Simulation summary

compound & system & theory & remark & result \\
\hline
SiI₃* → SiI₂* + I* on Co/Si-terminated CoSi₂(110) & - & RPBE//rev-vdW-DF2 & no saddle, as the path falls straight to the products & Ea along the proposed path (from the adsorbed reactant) 0.18 eV \\
RhCl(PF₃)₂ on Rh(211) with 7.9 preadsorbed CH₃ per nm² & 1.78 nm² surface supercell & optB88-vdW//rev-vdW-DF2 & the same calculation in rev-vdW-DF2 missed its lab check on clean surfaces; the layer rearranges into a higher form than its reference, and a lower one may exist; a pose with a barely broken bond is lower; an adsorbed state may be short-lived; the search may have missed a lower arrangement of the layer & E_ads (negative if bound) -0.76 eV \\